First-principles data

compound, space group, theory, magnetic moment per atom [Bohr magnetons per atom]
CaSc2HfTe6, P-31m, r2SCAN+rVV10, 0.0
cubic Y4GaTe3, I-43m, DFT (r2SCAN), 0.0